Q: What does r²SCAN-D4/SMD//B3LYP-D4 give for the wet-chemical step in which aqueous HF2⁻ breaks the Si-Cl bond on post-halogen-etch silicon (modeled as the cluster Si(SiH3)3-Cl) (1 explicit waters beyond the reactants, c(etchant) = 1 mol/L, associative) (remark: this method missed its lab check; the change with temperature is unreliable; with so few waters the barrier may be far off)?
A: The log10 of the Eyring rate constant per bond (s⁻¹) at 80 °C and 1 M etchant is 8.5.

Task: estimate the HSE result for Al incorporated on the Sc sublattice in C-type Sc2O3 (on Sc bonded to 6 O at 2.12 Å on average, magnetization 1 μB per cell at charge +1 and 0 μB per cell at charge 0, not the lowest-energy form at charge +1) (remark: the host itself traps this carrier about as well).
Answer: (+/0) level relative to the valence band maximum 0.36 eV and (+/0) level's depth below the conduction band minimum 5.35 eV